Computed values

CuF3 (space group #167) by r2SCAN meta-GGA -> largest atomic moment 1.13 μB, magnetisation 0.00 T, lead of parallel spins over the best other order -156 meV per magnetic atom
MnPd3Cd2 (space group P2/m) by r2SCAN meta-GGA -> largest atomic moment 4.23 μB, magnetisation 0.00 T, size of the spin polarisation at Fermi level 0.00 %, lead of parallel spins over the best other order -74 meV per magnetic atom